DFT results

Compound & Functional & Remark & Result \\
\hline
Ti/Fe(100) (single adatom) & transition-state theory on r2SCAN+rVV10 with RPBE's prefactor & this method missed its lab check on barriers; functionals disagree on its spin & jump rate per path along the easiest diffusion direction at 25 °C 28000 s⁻¹; jump rate per path along the easiest diffusion direction at 100 °C 1.3e+06 s⁻¹; jump rate per path along the easiest diffusion direction at 250 °C 1e+08 s⁻¹; jump rate per path along the easiest diffusion direction at 400 °C 1.1e+09 s⁻¹ \\
single W adatom on 1.5%-biaxially-tensile-strained graphene & transition-state theory on rev-vdW-DF2 & the same calculation in r2SCAN+rVV10 missed its lab check on barriers; relaxed in another spin state, of nearly the same energy; assumes that the spin changes freely along the path; functionals disagree on its spin; the prefactor is assumed, and may be tenfold off & jump rate per path along the easiest diffusion direction at 25 °C 1.5e+10 s⁻¹; jump rate per path along the easiest diffusion direction at 100 °C 6.5e+10 s⁻¹; jump rate per path along the easiest diffusion direction at 250 °C 3.6e+11 s⁻¹ \\